With HSE06 with independent particles, we obtain for CaLuThB$_3$N$_6$ (space group P-1) (wavelength: 589) an optical absorption coefficient at 589 nm (HSE06 bands) of 0 per μm, a HSE06 high-frequency dielectric constant in the independent-particle approximation of 5.13 and an Abbe value based on the HSE06 electronic structure of 23.2.